First-principles data

phosphosilicate glass (PSG) with P:Si = 1:8 (Si32P4O74 model), one H2O molecule; transition-state theory on rev-vdW-DF2 on r²SCAN+rVV10 geometries (remark: not checked against measurements; the glass is a bond-switching model; uncertain by an order of magnitude or more; a real film may be far more permeable; in some cells a lower path may be missing, or one of the path's saddles is unconfirmed, so the barrier may be too low); log10 of the permeability in mol/(m s Pa) (dilute gas, 200 °C, median over 5 cells) -19.5; log10 of the permeability in mol/(m s Pa) (dilute gas, 400 °C, median over 5 cells) -18.3; log10 of the permeability in mol/(m s Pa) (dilute gas, 900 °C, median over 5 cells) -16.9
low-density a-SiO2, one HF molecule, at one cell's bottleneck, in a ring of 9 Si and 9 O atoms, centred 2.56 Å from the nearest atom of the undisturbed glass, closest contact H to O 2.08 Å; transition-state theory on r²SCAN+rVV10 (remark: not checked against measurements; the glass is a bond-switching model; may hold only below about 10^4 Pa; a lower path may be missing; uncertain by an order of magnitude or more; a real film may be far more permeable); log10 of the permeability in mol/(m s Pa) (that cell's, dilute gas, 25 °C) -10.9
Si46N32C26H28 model of a-SiCN:H at 21 at% H, one CO2 molecule; transition-state theory on PBE0-D3(BJ) on r²SCAN+rVV10 geometries (remark: not checked against measurements; the glass is a bond-switching model; for the intact gas, which may also react with the glass; may be too low, as a cell with no path isn't counted; uncertain by an order of magnitude or more; a real film may be far more permeable; in some cells the gas reacts beyond the saddle); log10 of the permeability in mol/(m s Pa) (dilute gas, 25 °C, median over 2 cells) -37.0; log10 of the permeability in mol/(m s Pa) (dilute gas, 200 °C, median over 2 cells) -29.1; log10 of the permeability in mol/(m s Pa) (dilute gas, 400 °C, median over 2 cells) -25.1
organosilicate glass (SiCOH) with CH3/Si = 2/3 (Si27C18O45H54 model), one NO molecule; transition-state theory on r²SCAN on r²SCAN+rVV10 geometries (remark: not checked against measurements; the glass is a bond-switching model; the search can miss sites where the gas takes an electron or reacts; uncertain by an order of magnitude or more; a real film may be far more permeable; in some cells one of the path's saddles is unconfirmed, so the barrier may be too low, or the top is approximate, as no saddle converged, or what the saddle joins is unconfirmed); log10 of the permeability in mol/(m s Pa) (dilute gas, 25 °C, median over 5 cells) -19.4; log10 of the permeability in mol/(m s Pa) (dilute gas, 200 °C, median over 5 cells) -17.6; log10 of the permeability in mol/(m s Pa) (dilute gas, 400 °C, median over 5 cells) -16.6
hydrogenated silicon nitride glass (SiN:H, H atomic fraction 20%) represented by Si44N62H26, one H2O molecule; transition-state theory on PBE0-D3(BJ) on r²SCAN+rVV10 geometries (remark: not checked against measurements; the glass is a bond-switching model; for the intact gas, which may also react with the glass; may be too low, as a cell with no path isn't counted; uncertain by an order of magnitude or more; a real film may be far more permeable; in some cells the gas reacts beyond the saddle); log10 of the permeability in mol/(m s Pa) (dilute gas, 200 °C, median over 4 cells) -30.1; log10 of the permeability in mol/(m s Pa) (dilute gas, 400 °C, median over 4 cells) -25.8
hydrogen-free silicon oxycarbide glass with 9 atomic percent carbon (simulated as Si42C10O64), one CH4 molecule, at one cell's bottleneck, in a ring of 9 Si and 9 O atoms, centred 2.44 Å from the nearest atom of the undisturbed glass, closest contact H to O 2.21 Å; transition-state theory on r²SCAN+rVV10 (remark: not checked against measurements; the glass is a bond-switching model; may hold only below about 10^5 Pa; uncertain by an order of magnitude or more; a real film may be far more permeable); log10 of the permeability in mol/(m s Pa) (that cell's, dilute gas, 25 °C) -27.4
hydrogen-containing amorphous carbon (36 at.% H, cell formula C96H54), one He atom, at one cell's bottleneck, in a ring of 26 C atoms, centred 1.47 Å from the nearest atom of the undisturbed glass, closest contact He to H 1.81 Å; transition-state theory on r²SCAN+rVV10 (remark: not checked against measurements; the glass is a bond-switching model; uncertain by an order of magnitude or more; a real film may be far more permeable); log10 of the permeability in mol/(m s Pa) (that cell's, dilute gas, 25 °C) -22.8; log10 of the permeability in mol/(m s Pa) (that cell's, dilute gas, 200 °C) -19.3; log10 of the permeability in mol/(m s Pa) (that cell's, dilute gas, 400 °C) -17.5
amorphous SiOₓ with x = 1.5 (modelled as Si44O66), one H2O molecule, at one cell's bottleneck, in a ring of 8 Si and 6 O atoms, centred 2.11 Å from the nearest atom of the undisturbed glass, closest contact H to O 1.64 Å; transition-state theory on r²SCAN+rVV10 (remark: not checked against measurements; the glass is a bond-switching model; uncertain by an order of magnitude or more; a real film may be far more permeable); log10 of the permeability in mol/(m s Pa) (that cell's, dilute gas, 200 °C) -21.8; log10 of the permeability in mol/(m s Pa) (that cell's, dilute gas, 400 °C) -20.0; log10 of the permeability in mol/(m s Pa) (that cell's, dilute gas, 900 °C) -18.1
organosilicate glass (SiCOH) with one methyl group to three Si (modelled as Si30C10O55H30), one HCl molecule; transition-state theory on r²SCAN+rVV10 (remark: not checked against measurements; the glass is a bond-switching model; may hold only below about 10^5 Pa; uncertain by an order of magnitude or more; a real film may be far more permeable; in some cells one of the path's saddles is unconfirmed, so the barrier may be too low, or the top is approximate, as no saddle converged, or what the saddle joins is unconfirmed, or a lower path may be missing); log10 of the permeability in mol/(m s Pa) (dilute gas, 25 °C, median over 5 cells) -22.7
H-containing amorphous SiOCN (11 at.% H, simulated as Si40O40N18C10H14), one CH4 molecule, at one cell's bottleneck, in a ring of 9 Si, 2 C, 4 N and 3 O atoms, centred 1.66 Å from the nearest atom of the undisturbed glass, closest contact H to H 1.79 Å; transition-state theory on r²SCAN+rVV10 (remark: not checked against measurements; the glass is a bond-switching model; may hold only below about 10^5 Pa; uncertain by an order of magnitude or more; a real film may be far more permeable); log10 of the permeability in mol/(m s Pa) (that cell's, dilute gas, 25 °C) -42.7
OSG (SiCOH) with a Si-CH2-Si to Si-O-Si ratio of 1:3 (Si32C16O48H32 cell), one Ar atom; transition-state theory on rev-vdW-DF2 on r²SCAN+rVV10 geometries (remark: not checked against measurements; the glass is a bond-switching model; uncertain by an order of magnitude or more; a real film may be far more permeable); log10 of the permeability in mol/(m s Pa) (dilute gas, 200 °C, median over 5 cells) -22.4; log10 of the permeability in mol/(m s Pa) (dilute gas, 400 °C, median over 5 cells) -19.8
HfSiO4 in non-crystalline form, one Kr atom; transition-state theory on PBE0-D3(BJ) on r²SCAN+rVV10 geometries (remark: not checked against measurements; a learned potential made the glass; uncertain by an order of magnitude or more; a real film may be far more permeable; in some cells the top is approximate, as no saddle converged); log10 of the permeability in mol/(m s Pa) (dilute gas, 25 °C, median over 5 cells) -59.9; log10 of the permeability in mol/(m s Pa) (dilute gas, 200 °C, median over 5 cells) -43.1; log10 of the permeability in mol/(m s Pa) (dilute gas, 400 °C, median over 5 cells) -34.5; log10 of the permeability in mol/(m s Pa) (dilute gas, 900 °C, median over 5 cells) -25.9
silicon-rich hydrogenated amorphous silicon nitride (SiN:H) with 13% H (modelled as Si52N56H16), one H2O molecule; transition-state theory on r²SCAN+rVV10 (remark: not checked against measurements; the glass is a bond-switching model; may hold only below about 10^4 Pa; for the intact gas, which may also react with the glass; may be too low, as a cell with no path isn't counted; uncertain by an order of magnitude or more; a real film may be far more permeable); log10 of the permeability in mol/(m s Pa) (dilute gas, 25 °C, median from one cell) -88.0
TiO2 in non-crystalline form, one Ar atom; transition-state theory on rev-vdW-DF2 on r²SCAN+rVV10 geometries (remark: not checked against measurements; a learned potential made the glass; uncertain by an order of magnitude or more; a real film may be far more permeable; in some cells the gas only turns or shifts at the saddle, or the barrier is only a lower bound for its path, or a lower path may be missing, or what the saddle joins is unconfirmed, or the top is approximate, as no saddle converged); log10 of the permeability in mol/(m s Pa) (dilute gas, 25 °C, median over 5 cells) -83.6; log10 of the permeability in mol/(m s Pa) (dilute gas, 200 °C, median over 5 cells) -57.9; log10 of the permeability in mol/(m s Pa) (dilute gas, 400 °C, median over 5 cells) -44.9
SiOₓ glass (x = 1.75, simulated as Si40O70), one H2O molecule; transition-state theory on r²SCAN on r²SCAN+rVV10 geometries (remark: not checked against measurements; the glass is a bond-switching model; may hold only below about 10^3 Pa; uncertain by an order of magnitude or more; a real film may be far more permeable); log10 of the permeability in mol/(m s Pa) (dilute gas, 25 °C, median over 5 cells) -24.9
Si36N22C28H54 model of a-SiCN:H at 39 at% H, one H2 molecule, at one cell's bottleneck, centred 2.03 Å from the nearest atom of the undisturbed glass, closest contact H to H 2.22 Å; transition-state theory on r²SCAN+rVV10 (remark: not checked against measurements; the glass is a bond-switching model; uncertain by an order of magnitude or more; a real film may be far more permeable); log10 of the permeability in mol/(m s Pa) (that cell's, dilute gas, 25 °C) -14.2; log10 of the permeability in mol/(m s Pa) (that cell's, dilute gas, 200 °C) -13.5; log10 of the permeability in mol/(m s Pa) (that cell's, dilute gas, 400 °C) -13.1
low-k organosilicate glass (SiCOH) with a 1:1 CH3:Si ratio (Si22C22O33H66 supercell), one N2 molecule, at one cell's bottleneck, centred 1.55 Å from the nearest atom of the undisturbed glass, closest contact N to H 2.46 Å; transition-state theory on r²SCAN+rVV10 (remark: not checked against measurements; the glass is a bond-switching model; what the saddle joins is unconfirmed; the top is approximate, as no saddle converged; uncertain by an order of magnitude or more; a real film may be far more permeable); log10 of the permeability in mol/(m s Pa) (that cell's, dilute gas, 25 °C) -19.3; log10 of the permeability in mol/(m s Pa) (that cell's, dilute gas, 200 °C) -17.5; log10 of the permeability in mol/(m s Pa) (that cell's, dilute gas, 400 °C) -16.5
Si30B8O72 model of borosilicate glass with four B for every 15 Si, one Ar atom; transition-state theory on PBE0-D3(BJ) on r²SCAN+rVV10 geometries (remark: not checked against measurements; the glass is a bond-switching model; may hold only below about 10^5 Pa; uncertain by an order of magnitude or more; a real film may be far more permeable); log10 of the permeability in mol/(m s Pa) (dilute gas, 25 °C, median over 5 cells) -31.1
amorphous HfO2, one H2 molecule, at one cell's bottleneck, in a ring of 4 Hf and 4 O atoms, centred 1.61 Å from the nearest atom of the undisturbed glass, closest contact H to O 1.82 Å; transition-state theory on r²SCAN+rVV10 (remark: not checked against measurements; a learned potential made the glass; for the intact gas, which may also react with the glass; uncertain by an order of magnitude or more; a real film may be far more permeable); log10 of the permeability in mol/(m s Pa) (that cell's, dilute gas, 25 °C) -49.3; log10 of the permeability in mol/(m s Pa) (that cell's, dilute gas, 200 °C) -36.2; log10 of the permeability in mol/(m s Pa) (that cell's, dilute gas, 400 °C) -29.6
Al2O3 in non-crystalline form, one He atom; transition-state theory on rev-vdW-DF2 on r²SCAN+rVV10 geometries (remark: not checked against measurements; a learned potential made the glass; uncertain by an order of magnitude or more; a real film may be far more permeable); log10 of the permeability in mol/(m s Pa) (dilute gas, 25 °C, median over 5 cells) -41.8; log10 of the permeability in mol/(m s Pa) (dilute gas, 200 °C, median over 5 cells) -31.4; log10 of the permeability in mol/(m s Pa) (dilute gas, 400 °C, median over 5 cells) -26.1
borophosphosilicate glass with three B and two P to 14 Si (modelled as Si28B6P4O75), one NO molecule, at one cell's bottleneck, in a ring of 7 Si, 1 B, 3 P and 11 O atoms, centred 2.27 Å from the nearest atom of the undisturbed glass, closest contact O to O 2.57 Å; transition-state theory on r²SCAN+rVV10 (remark: not checked against measurements; the glass is a bond-switching model; the search can miss sites where the gas takes an electron or reacts; uncertain by an order of magnitude or more; a real film may be far more permeable); log10 of the permeability in mol/(m s Pa) (that cell's, dilute gas, 25 °C) -20.0; log10 of the permeability in mol/(m s Pa) (that cell's, dilute gas, 200 °C) -18.2; log10 of the permeability in mol/(m s Pa) (that cell's, dilute gas, 400 °C) -17.1; log10 of the permeability in mol/(m s Pa) (that cell's, dilute gas, 900 °C) -16.0
amorphous sp²-bonded BN, one H2 molecule, at one cell's bottleneck, in a ring of 7 B and 7 N atoms, centred 1.66 Å from the nearest atom of the undisturbed glass, closest contact H to N 1.98 Å; transition-state theory on r²SCAN+rVV10 (remark: not checked against measurements; the glass is a bond-switching model; bonds of the glass change; for the intact gas, which may also react with the glass; uncertain by an order of magnitude or more; a real film may be far more permeable); log10 of the permeability in mol/(m s Pa) (that cell's, dilute gas, 25 °C) -38.1; log10 of the permeability in mol/(m s Pa) (that cell's, dilute gas, 200 °C) -29.0; log10 of the permeability in mol/(m s Pa) (that cell's, dilute gas, 400 °C) -24.3
a-SiC:H with 42 at.% H (modeled as Si40C44H60), one He atom; transition-state theory on r²SCAN on r²SCAN+rVV10 geometries (remark: not checked against measurements; the glass is a bond-switching model; uncertain by an order of magnitude or more; a real film may be far more permeable); log10 of the permeability in mol/(m s Pa) (dilute gas, 25 °C, median over 5 cells) -24.2; log10 of the permeability in mol/(m s Pa) (dilute gas, 200 °C, median over 5 cells) -20.2; log10 of the permeability in mol/(m s Pa) (dilute gas, 400 °C, median over 5 cells) -18.1
Si4O5N2 in non-crystalline form, one H2O molecule, at one cell's bottleneck, in a ring of 8 Si, 4 N and 4 O atoms, centred 1.59 Å from the nearest atom of the undisturbed glass, closest contact H to O 1.38 Å; transition-state theory on r²SCAN+rVV10 (remark: not checked against measurements; a learned potential made the glass; may hold only below about 10^2 Pa; for the intact gas, which may also react with the glass; uncertain by an order of magnitude or more; a real film may be far more permeable); log10 of the permeability in mol/(m s Pa) (that cell's, dilute gas, 25 °C) -33.0
H-containing amorphous SiBCN (8 at.% H, simulated as Si28B24N54C8H10), one HF molecule; transition-state theory on PBE0-D3(BJ) on r²SCAN+rVV10 geometries (remark: not checked against measurements; the glass is a bond-switching model; may hold only below about 10^-2 Pa; for the intact gas, which may also react with the glass; may be too low, as a cell with no path isn't counted; uncertain by an order of magnitude or more; a real film may be far more permeable; in some cells the gas reacts beyond the saddle); log10 of the permeability in mol/(m s Pa) (dilute gas, 25 °C, median over 3 cells) -13.7
hydrogenated amorphous silicon, with 10% H (modelled as H12Si108), one NH3 molecule, at one cell's bottleneck, in a ring of 12 Si atoms, centred 2.25 Å from the nearest atom of the undisturbed glass, closest contact H to H 1.79 Å; transition-state theory on r²SCAN+rVV10 (remark: not checked against measurements; a learned potential made the glass; bonds of the glass change; for the intact gas, which may also react with the glass; another electronic state may be lower; a lower path may be missing; uncertain by an order of magnitude or more; a real film may be far more permeable); log10 of the permeability in mol/(m s Pa) (that cell's, dilute gas, 200 °C) -44.5; log10 of the permeability in mol/(m s Pa) (that cell's, dilute gas, 400 °C) -35.9
InGaZnO4 in non-crystalline form, one He atom; transition-state theory on PBE0-D3(BJ) on r²SCAN+rVV10 geometries (remark: not checked against measurements; a learned potential made the glass; uncertain by an order of magnitude or more; a real film may be far more permeable; in some cells the energy may include a settling of the glass); log10 of the permeability in mol/(m s Pa) (dilute gas, 25 °C, median over 5 cells) -39.5; log10 of the permeability in mol/(m s Pa) (dilute gas, 200 °C, median over 5 cells) -29.9; log10 of the permeability in mol/(m s Pa) (dilute gas, 400 °C, median over 5 cells) -25.0